Calculated properties

bare Ru(0001) versus amorphous Si3N4 with 4.3 NH2 and 4.3 NH per nm², initial uptake of tricarbonyl(2,3-dimethylbutadiene)ruthenium after the inhibitor butanal (100 Pa; a layer with a one-molecule gap in each cell wherever it stays), precursor at 10 Pa by transition-state theory on optB88-vdW//r²SCAN+rVV10 (no better than guessing on published processes) (remark: r2SCAN+rVV10 missed its lab check on sticking probabilities; first steps on ideal surfaces, not a film's selectivity; one patch of a glass that a learned potential made; the slab has a lower form; this approach missed its lab check on selectivity; uptake on Ru(0001) may be too high) -> log10 of the uptake rate ratio of Ru(0001) to Si3N4 at 150 °C 14.2, log10 of the uptake rate ratio of Ru(0001) to Si3N4 at 250 °C 12.3, log10 of the uptake rate ratio of Ru(0001) to Si3N4 at 350 °C 10.8